First-principles data

HSE run on tetragonal Au2Nb2V (I4/mmm, no. 139), (001) facet, 7.6 Å film finished: theoretical band gap = 0.0 eV
r²SCAN run on trigonal Ca2Cu4GeSi (P-3m1, no. 164), (10-10) facet, 7.1 Å film finished: theoretical band gap = 0.0 eV
HSE run on tetragonal CrO4Pd (I41md, no. 109) (remark: doubtful) finished: theoretical band gap = 0.7 eV
r²SCAN run on orthorhombic Mn2NiPt6 (Fmmm, no. 69), (001) facet, 17.4 Å film (remark: not the ground state) finished: work function = 5.0 eV
PET-OMat-S (machine-learned potential) run on SrCuAs (P-6m2) finished: lowest optical phonon at the zone centre (negative if imaginary) = 109.9 cm⁻¹
HSE run on Zr2CuAs4 (P-4m2), neutral As vacancy (site 2 of 3), 28-atom cell finished: density of states within about 0.4 eV of the Fermi level = 0.198 states/eV per atom
DFT-LDA run on orthorhombic AlPt2Sc3 (Immm, no. 71), (100) facet, 3.5 Å film finished: density of states within about 0.2 eV of the Fermi level = 1.035 states/eV per atom
r²SCAN run on cubic CoH6Rb3 (Fm-3m, no. 225), (110) facet, 11.9 Å film finished: ionization potential = 2.6 eV
r²SCAN run on rhombohedral OP3S4Sc8 (R-3m, no. 166), arsenic-on-phosphorus substitution (AsP), 1 in 6 finished: lattice constant a = 7.314 Å, lattice constant c = 18.07 Å, mean distance from the doped site to its 6 nearest neighbours = 2.616 Å, change in volume per atom = 0.635 %
DFT-LDA run on Ga2Al2AsSb3 (Cm), neutral As-on-Sb antisite (site 5 of 6), 48-atom cell finished: theoretical gap between filled and empty levels = 0.000 eV
GGA-PBEsol run on monoclinic HfSi6TiV8 (C2, no. 5), neutral vanadium vacancy (Vac_V), 32-atom cell, from the pure elements finished: formation energy = 2.9 eV
r2SCAN+SOC run on rhombohedral BaLaTe2 (R-3m, no. 166), (10-10) facet, 8.0 Å film finished: work function = 3.0 eV